DFT results

Within r2SCAN, RbZnSb (No. 216) is found to have an E_f of -0.1 eV atom⁻¹. TaCu2 (No. 194) was studied in r2SCAN+SOC, where its E_f equals 0.2 eV atom⁻¹. Within LAK, InAl5Sb6 (No. 21) (remark: doubtful: it includes the strain energy of another functional's geometry) is found to have an E_f of -0.2 eV atom⁻¹. NbRhAl2 (No. 123) was studied in PET-OMAD-S (machine-learned potential), where its E_f equals -0.7 eV atom⁻¹. Pb6Se5 (No. 12) was studied in LDA (remark: doubtful: it includes the strain energy of another functional's geometry), where its E_f equals -0.4 eV atom⁻¹. ZrIr7 (Fm-3m) was studied in r2SCAN+SOC, where its E_f equals -0.4 eV atom⁻¹. antiperovskite Ca3AuN was studied in optB86b-vdW, where its E_f equals -0.9 eV atom⁻¹. Within rVV10, As3PSe6 (No. 6) is found to have an E_f of -0.1 eV atom⁻¹. Within HSE06, CuGaC4N4 (P-43m) (remark: doubtful: it includes the strain energy of another functional's geometry) is found to have an E_f of 0.3 eV atom⁻¹. Nb3C (No. 71) was studied in PBEsol, where its E_f equals -0.3 eV atom⁻¹. Within HSE06, CsVN2 (No. 227) is found to have an E_f of -0.8 eV atom⁻¹. Au2ZnSiS2Se2 (No. 5) was studied in r2SCAN, where its E_f equals -0.4 eV atom⁻¹. Within r2SCAN, Zr6C5 (No. 12) is found to have an E_f of -1.0 eV atom⁻¹. Within LAK, PdRh2Zn (No. 119) (remark: doubtful: it includes the strain energy of another functional's geometry) is found to have an E_f of -0.2 eV atom⁻¹. Within r2SCAN, BaCaCdS3 (No. 63) is found to have an E_f of -1.9 eV atom⁻¹. Within PET-OMat-S (machine-learned potential), TiZnBi (No. 139) is found to have an E_f of -0.2 eV atom⁻¹.